First-principles data

| compound | symmetry | case | method | electron DP constant [eV] |
|---|---|---|---|---|
| Al2 Te6 Zn3 | R3 | - | strained cells' levels (r²SCAN, without spin-orbit coupling) | 2.0 |
| Ag2 Al1 Ga1 S4 | I-4 | - | strained cells' levels (r²SCAN, without spin-orbit coupling) | 5.5 |
| aragonite-type lead carbonate | - | - | strained cells' levels (r²SCAN, without spin-orbit coupling) | 3.3 |
| zinc-blende ZnO | - | - | strained cells' levels (r²SCAN, without spin-orbit coupling) | 3.7 |
| As4 Si1 Sn1 Zn2 | I-4 | - | strained cells' levels (r²SCAN, without spin-orbit coupling) | 7.2 |
| CuAu-type copper gallium sulfide | - | - | strained cells' levels (r²SCAN, without spin-orbit coupling) | 6.5 |
| Zn2Al2S5 | P21 | temperature: 300, bands: hse06, carriers: electrons, doping: 19 | strained cells' levels (r²SCAN, without spin-orbit coupling) | 4.2 |
| Al1 Cu1 Hg2 S4 | I-4 | - | strained cells' levels (r²SCAN, without spin-orbit coupling) | 4.9 |